Computed values

Compound, Space group, System, Functional, Net magnetic moment [μB/atom], experiment
Ni, No. 139, at 4 GPa, AM05, 0.58, Ni (Fm-3m) at ambient pressure: saturation moment per atom 0.606 μB (at absolute zero)